With r2SCAN+rVV10, we obtain for the band of the C-H stretch of CH3 bonded to N (the higher in wavenumber of 2 such; 4 modes per cell) at the reacting site after the step O-SiMe3* + Sn(NMe2)4 → O-Sn(NMe2)3* + SiMe3(NMe2) (earlier: SiMe3(NMe2) binds at O-H and loses NMe2 as HNMe2) on α-cristobalite SiO2(101) slab bearing 4.9 single silanols (≡Si-OH) per square nanometer of surface (lateral cell size 1.6 nm²) (remark: the product may have lower forms) a mean bond distance of the stretching bonds of 1.097 Å and a Cartesian spring constant between the bonded atoms along the internuclear axis of 28.7 eV/Å².
Calculations on the band of the Si-H stretch of SiH bonded to three Si (2 modes per cell) at the reacting site after the step Ga(CH3)3(g) → Ga(CH3)2* + CH3* (at two bonded surface atoms (bare Si and bare Si)) on H/Si(110) (H-capped everywhere but the reacting site) (lateral cell size 1.3 nm²) with r2SCAN+rVV10 (remark: the product may have lower forms) yield a mean bond distance of the stretching bonds of 1.498 Å and a Cartesian spring constant between the bonded atoms along the internuclear axis of 15.4 eV/Å².
With PBEsol, we obtain for the band of the Si-N stretch of NH2 bonded to Si (one mode per cell) at the reacting site before the step N-MoCl4* + NH3 → N-MoCl3(NH2)* + HCl (earlier: MoCl5 binds at N-H and loses Cl as HCl; one surface proton had also moved) on β-Si3N4(0001) with 6.0 NH2/nm² and 6.0 NH/nm² (lateral cell size 1.5 nm²) a mean bond distance of the stretching bonds of 1.703 Å.